GGA-PBE gives GeSi2N4 in Pm a m_e* of 0.40 m_0.